Computed values

Q: What does r2SCAN give for Zn3(BO3)2 (space group C2/c)?
A: The effective mass of holes in the b direction is 2.3 m_0 and the c-axis hole effective mass is 4.0 m_0.

Q: What does r2SCAN give for Cs3Ag2CuF9 (space group P-3m1, no. 164)?
A: The formation energy is -2.17 eV/atom.

Task: estimate the r²SCAN shifted to the HSE06 gap result for K3O(NO2) (space group I4cm, no. 108).
Answer: n(E ⊥ c) at 589 nm 1.18 and refractive index nc at 589 nm 1.50

Task: estimate the r2SCAN result for BaCaAu4Sn2 (space group R-3m, no. 166).
Answer: formation energy -0.58 eV/atom